r2SCAN with HSE06 band edges run on CoPt on Ga2AsSb(001) (remark: this method failed its lab check) finished: n-SBH = 0.22 eV, p-SBH = 0.19 eV